{"compound": "Sr₂TeBr₂", "space_group": "P3̄m1", "system": "neutral vacancy on the Br sublattice (V_Br), 30-atom cell", "method": "r2SCAN+D3(BJ)", "avg. 1NN radial relaxation around the defect (+ outward, − inward) [Å]": -0.157, "maximum atomic displacement in the host lattice [Å]": 0.250}
{"compound": "AgAu₅In₄Sb₄", "space_group": "P1̄", "method": "r²SCAN", "ρ [g/cm^3]": 10.02, "average distance from each atom to its closest neighbor [Å]": 2.751, "lattice parameter a [Å]": 6.863, "unit-cell parameter b [Å]": 6.874, "lattice constant c [Å]": 8.235, "average distance from Au to its 7 nearest neighbors [Å]": 2.853}
{"compound": "ordered AgIn₀.₅Ga₀.₅SeTe", "space_group": "C2", "system": "Bi dopant on a Se site (Bi_Se), 1 in 8", "method": "LDA", "remark": "doubtful: the moment doesn't fit the electron count, so bands are partly filled on this k-mesh", "total spin moment per cell [μ_B]": 0.855, "largest single-site spin moment (m_max) [μ_B]": 0.427}
{"compound": "MnZnSnSe4", "space_group": "Imma", "system": "neutral Zn vacancy, 28-atom cell", "method": "r²SCAN", "DOS near E_F (about ±0.4 eV) [states/eV per atom]": 0.254, "spin polarization around the Fermi energy [%]": 74.59, "total spin moment per cell [μ_B]": 17.73, "largest single-site spin moment (m_max) [μ_B]": 4.336}
{"compound": "Al7P3As4", "space_group": "P1", "system": "Sb substituting for As (site 4 of 4), 1 in 8", "method": "GGA-PBEsol", "substitution energy [eV]": 0.9}
{"compound": "Au₃InSbBi", "space_group": "P2₁/m", "system": "neutral vacancy on the Sb sublattice (V_Sb), 24-atom cell", "method": "rev-vdW-DF2", "DOS near E_F (about ±0.4 eV) [states/eV per atom]": 0.426}
{"compound": "CdSbP", "space_group": "C2", "system": "(100) facet, 8.8 Å film", "method": "MS0", "remark": "doubtful: it includes the strain energy of another functional's geometry", "E_surf [J/m2]": 0.5}
{"compound": "ordered Cd₀.₅Zn₀.₅Se₀.₅Te₀.₅", "space_group": "I2₁2₁2₁", "system": "neutral Te-on-Zn antisite defect (Te_Zn), 32-atom cell, from the pure elements", "method": "GGA-PBEsol", "E_form [eV]": 2.6}